DFT results

| formula | symmetry | functional | BTE-calculated LTC along the a axis at 300 K using r2SCAN [W/mK] | phonon thermal conductivity along b at 300 K from r²SCAN Boltzmann transport calculations [W/mK] | lattice thermal conductivity along the c axis at 300 K (BTE, r2SCAN) [W/mK] | Λ_50 at 300 K (phonon BTE, r2SCAN) [nm] | Tr(κ_L)/3 of the isotopically pure material at 300 K (BTE, r2SCAN functional) [W/mK] | Γ_4ph/Γ_total of heat-carrying phonons at 300 K (r2SCAN, BTE) [%] |
|---|---|---|---|---|---|---|---|---|
| Zn₂Si₂AsP₃ | C2 | r2SCAN | 23.69 | 20.58 | 24.70 | 432.4 | 23.92 | 5.4 |